DFT results

## P63/mmc WS2(0001) on Pmc21 AlGaN2(100) [wurtzite (11-20)]
r2SCAN+rVV10 with HSE06 band edges results
valence band offset Ev(WS2) − Ev(AlGaN2): 1.42 eV
conduction band offset Ec(WS2) − Ec(AlGaN2): -1.46 eV

## Im-3m Nb(110) on P42/mnm MgF2(110)
r2SCAN+rVV10 results
remark: this method failed a lab check: work of separation
work of separation: 0.819 J/m2

## RuTi on amorphous ZrO2
r2SCAN results
remark: a learned potential made the glass
work function Φ of the detached electrode: 3.76 eV
unrelaxed W_sep: 3.47 J/m2

## L21 Co2FeGa(110)/orthorhombic PrScO3(100) interface
r2SCAN+rVV10 results
shortest interatomic distance across the interface: 1.92 Å
interface dipole barrier: 1.05 eV